Computed values

| Formula | Space group | Case | Theory | Electronic density of states near the Fermi level (within about 0.4 eV) [states/eV per atom] |
|---|---|---|---|---|
| Al10AsP7Sb2 | Pm | - | r2SCAN meta-GGA | 0.231 |
| SnGe11 | Cm | In substituting for Sn, 1 in 4 | HSE06 hybrid DFT | 0.090 |
| PdSn5 | Fmmm | Co substituting for Pd, 1/4 substitution | r²SCAN+rVV10 | 0.466 |
| Ti4GaC3 MAX phase | - | N substituting for C (site 2 of 2), dopant: N, 16.7% | LAK | 0.299 |
| UReB4 | Cmmm | Nb substituting for U, 1/4 substitution | DFT (PBEsol) | 0.631 |
| ordered SrPd2P1.5Sb0.5 | P-4m2 | neutral vacant Pd site (site 3 of 3), 30-atom supercell | r²SCAN+SOC | 0.458 |
| anti-ThCr2Si2-type La2BiO2 | - | Ca substituting for La, 1/10 substitution | r²SCAN+SOC | 0.170 |
| AlB2-type ZrB2 | P6/mmm | S substituting for B, 1 in 16 | r2SCAN meta-GGA | 0.250 |